Within LDA, a bilayer of α-In2Se3-type Ga2S3 (fourfold side down) on α-In2Se3-type Ga2S3 (fourfold side up) in AcBbA BaAcB stacking (sites lettered from the bottom, anions in capitals) (remark: not checked against measurements) is found to have a vacuum-aligned VBM (upper-side vacuum) of -6.925 eV and a CBM vs. vacuum (top surface) of -5.359 eV.
Within rev-vdW-DF2//r2SCAN+rVV10, the reaction Br(g) → Br(surface) on initially bare TiN(100), after adsorbing 5.6 Br per nm² (0.71 nm² cell) (remark: not checked against measurements) is found to have an average ΔE of reaction over the coverage range from zero to the present coverage of -3.22 eV.
O-site-doped In2O3 (Ia-3) with [F]/([F] + [O]) = 2.08% (9.5×10²⁰ cm⁻³) (periodic array of neutral dopants, at the undoped r2SCAN lattice, no spin-orbit coupling) was studied in LAK on r2SCAN geometries (remark: the same calculation in HSE06 missed its lab check), where its calculated dopant-induced band-gap change ΔE_g between host-derived band edges equals -0.045 eV.
Within r2SCAN+rVV10, an isolated Cu adatom on Cu(100) with 0.25 ML of Ir substituted into the surface layer (remark: the adatom is partly embedded, or the surface buckles under it; the added element's arrangement is assumed) is found to have a d(ad–Cu), shortest, most stable site of 2.40 Å, an adatom height at the lowest-energy site, relative to the outermost atom of the clean surface of 1.50 Å, a Bader charge at the most stable site of 0.08 e and an adatom spin moment magnitude (Hirshfeld) at the preferred adsorption site of 0.00 μB.
An ordered monolayer of the carboxylic acid C12H24O2 (R-COOH → RCOO* + H*, R = undecyl, H* on a surface anion) on pristine m-WO3(001) (1.84 molecules per nm², 1 per cell) was studied in BEEF-vdW on rev-vdW-DF2 geometries (remark: not checked against measurements; protons moved, so the layer isn't quite the equation's product), where its monolayer formation energy per molecule from the uncoated substrate and the vapor (negative values favorable) equals -1.54 eV.
Within r2SCAN+rVV10, the (111) surface of ferroelectric orthorhombic ZrO2 (Pca2_1) (polar axis c, with water at a chemical potential of -1.0 eV from a free molecule's energy at 0 K, lowest termination found, mean of both sides, with H⁺ taken off on the polarization's positive face and H⁺ added on its negative one) (remark: not checked against measurements) is found to have a water coverage of 6.6 H2O per nm².
Within r2SCAN+rVV10 on rev-vdW-DF2 geometries, an ordered monolayer of the thiol C11H24OS (R-SH → RS* + ½ H2, R = 11-hydroxyundecyl) on pristine (0001) facet of Co (4.76 molecules per nm², 1 per cell) (remark: this kind of calculation missed its lab check; such changes were mostly too negative) is found to have a WF shift vs. uncoated substrate of -2.66 eV.
Within PBEsol, the point defect Mg_i in corundum (aluminium oxide) (in the lowest form on its migration path) (remark: not checked against measurements) is found to have a lowest principal value of the force dipole tensor at defect charge q = +2, Fermi level at the top of the valence band (positive when it dilates the crystal) of 6.1 eV, a second-largest principal value of the elastic dipole tensor P_ij at q = +2 with the Fermi level at the valence band edge (positive sign for expansion) of 6.1 eV and a highest principal component of the elastic dipole tensor, P_max (charge state +2, Fermi level at the valence band maximum, positive for expansion of the host) of 37.0 eV.
The point defect B_i in diamond cubic elemental silicon (charge 0, spin 1/2, about Cs symmetry, nucleus: Si with 4 Si at 2.34 to 2.35 Å, 3.48 Å from the atom with the most spin, mean of 2 alike) was studied in r2SCAN on HSE06 geometries (remark: this charge is never the stable one), where its Voronoi spin population of the atom equals 0.031 electrons.
La-doped wurtzite GaN with La on 16.7% of cation sites ((0001) film at +3% biaxial strain, one quasi-random Ga40La8N48 cell, single domain) was studied in PBEsol (remark: not checked against measurements), where its C11 equals 214 GPa, its C12 equals 87 GPa, its C13 equals 87 GPa, its C33 equals 244 GPa and its C44 equals 69 GPa.
ZrO2 (polar orthorhombic Pca2₁) doped with Ba on 3.12% of the cation sublattice and charge-balanced by vacancies on 1.56% of O sites (stress-free, one quasi-random Zr31BaO63 cell, uniform polarization reversal with the polar and spacer layers swapping roles) was studied in r2SCAN+rVV10, where its volume per cation site at the transition state equals 34.42 Å3 and its calculated band-gap energy (at the transition state) equals 4.25 eV.
Within r2SCAN, a Ga atom (bonded to 4 O; 2.65 Å from the defect) at an O vacancy (charge +2; the missing O was bonded to 2 Ga and 1 Zn; nearest metals Zn at 1.7 Å, Ga at 2.6 Å, Ga at 2.8 Å, Ga at 3.6 Å and Ga at 3.7 Å) in amorphous InGaZnO4 of low density (5.24 g/cm³) (remark: such values missed their lab check; a learned potential made the glass; includes a lasting rearrangement of the glass) is found to have a C_Q(⁷¹Ga) of 24.9 MHz and a η_Q of 0.32.
Within HISS, molecular O2 trapped interstitially in an amorphous In/Ga/Zn oxide, In:Ga:Zn = 2:1:3 (at a site beside a void where it rests at charge 0 as a triplet O2 molecule, with O bonded to Zn at 2.39 Å, and O bonded to Zn at 2.20 Å, Zn at 2.35 Å) (remark: a learned potential made the glass; not checked against measurements, and a related check on crystals missed; one site in one model) is found to have an effective correlation energy U_eff of -0.14 eV.
Within CCSD(T)//ωB97X-D3(BJ), the gas-phase dissociative electron attachment e⁻ + RuCl3(OH) → RuCl2(OH) + Cl⁻ (remark: not checked against measurements; some of this molecule's thresholds have a large triples correction; a ground state's spin is unsure) is found to have a thermochemical onset at 0 K of -0.99 eV.
A C atom (bonded to 3 H and Si; one of 3 alike) of intact adsorbed trimethyl(pyrrolidino)silane on amorphous HfO2 surface with OH at an areal density of 6.7 nm⁻² (coverage 0.84 per nm²) was studied in r2SCAN+rVV10 (remark: one small patch, and a learned potential made the glass), where its carbon–hydrogen bond length equals 1.09 Å, its carbon–silicon bond length equals 1.87 Å and its z coordinate relative to the highest non-hydrogen atom of the slab without adsorbate equals 1.3 Å.
Within r2SCAN, an O atom (bonded to 1 Ga and 2 Zn; 2.46 Å from the defect) at interstitial H (charge -1; as H on metal; nearest metals Zn at 1.7 Å, Zn at 1.9 Å, In at 2.2 Å, Zn at 2.7 Å and Ga at 3.5 Å) in a-In–Ga–Zn–O with cation ratio In:Ga:Zn = 1:1:2 (remark: not checked against measurements; a learned potential made the glass; usually not the lowest form at this charge; without the cell's charged background, about 0.2 eV higher per unit of positive charge; with the core hole its sign may differ) is found to have an initial-state O 1s core-level binding energy shift relative to the O average in the defect-free film of -0.29 eV and an O 1s binding energy shift in the initial-state approximation, relative to the same atom without the defect of -0.18 eV.